Computed values

r²SCAN predicts that Cu3Zn3Ga in Cmmm has a volume of 13.5 A^3/atom.
r²SCAN predicts that NiSi3Zr2 in Fmmm has a volume of 15.8 A^3/atom.
r²SCAN+rVV10 predicts that AgBaPtSb2 in P4/nmm has a volume of 25.2 A^3/atom.
r²SCAN+rVV10 predicts that CdK2SSe in P21/m has a volume of 30.1 A^3/atom.
r²SCAN predicts that Ge2Hf6Ni in P-62m has a volume of 18.9 A^3/atom.
r²SCAN gives BaGaIn in P4/nmm a volume of 30.8 A^3/atom.
r²SCAN+rVV10 gives La5GaSe8 in I-4 a volume of 26.6 A^3/atom.
r²SCAN gives Pt2Sn4Sr3 in C2/m a volume of 27.0 A^3/atom.
r²SCAN gives CaPd6In6 in Immm a volume of 19.1 A^3/atom.
r²SCAN+U predicts that MgO16Ti3V5 in P1 has a volume of 10.9 A^3/atom.
r²SCAN predicts that BiLiSTh in P4/nmm has a volume of 25.0 A^3/atom.
r²SCAN predicts that Fe7Mn2 in P-3m1 has a volume of 12.5 A^3/atom.
r²SCAN gives AuCu2Zr2 in P4/mbm a volume of 17.1 A^3/atom.
r²SCAN+rVV10 predicts that LiCeI4 in P2/m has a volume of 38.7 A^3/atom.
r²SCAN gives RuRh4Pt4 in I4/mmm a volume of 14.4 A^3/atom.
r²SCAN+rVV10 predicts that Cs2GeOSSe in C2/m has a volume of 31.6 A^3/atom.
r²SCAN predicts that AsO5Te in C2/c has a volume of 14.6 A^3/atom.
r²SCAN+rVV10 gives In6SnI8 in R-3 a volume of 40.6 A^3/atom.
r²SCAN gives Fe3Nb2Ru in P63/mmc a volume of 14.1 A^3/atom.
r²SCAN gives In4Sc5 in P63/mcm a volume of 23.0 A^3/atom.
r²SCAN gives AuGa3Zr2 in Cm a volume of 17.9 A^3/atom.
r²SCAN gives NbV4Ru5 in P4/mmm a volume of 13.9 A^3/atom.
r²SCAN gives Cu2AgAl in Pmmn a volume of 13.6 A^3/atom.
r²SCAN+U predicts that CrHfVO6 in P42nm has a volume of 10.7 A^3/atom.